| compound | space group | system | method | q_Bader(Ge) at the transition state [e] | Ge magnetic moment at the saddle point [Bohr magnetons] | relaxation volume at the saddle point [Å^3] | minimum Ge-Ta distance at the transition state [Å] | minimum Ge-C distance at the transition state [Å] |
|---|---|---|---|---|---|---|---|---|
| tantalum carbide (TaC) | Fm-3m | vacancy-mediated migration of Ge, substituting for C, as a complex with a vacant C site | r²SCAN | -0.84 | 0.0 | 15.3 | 2.21 | 2.74 |